Calculated properties

monoclinic Ga2Ge2O7 [C2/c], carriers: electrons | HSE06 with spin-orbit coupling where it matters, over all directions | CBM effective mass 0.33 m₀
monoclinic gallium sesquisulfide [Cc] | r2SCAN+rVV10, without spin-orbit coupling, over all directions | CBM effective mass 0.29 m₀